When a neutral Ru vacancy in La5Ru2Au in Fmmm (32-atom cell) is calculated with r²SCAN, the average outward breathing displacement of the defect's nearest neighbours is 0.086 Å and the greatest distance moved by any host atom is 0.188 Å.

We ran r2SCAN+D3(BJ) on a neutral V_Br center (next to 1 Cu) in ZrCuBr6 in C2 (supercell size: 32 atoms) and found that its average outward breathing displacement of the defect's nearest neighbours is 0.322 Å and its greatest distance moved by any host atom is 0.973 Å.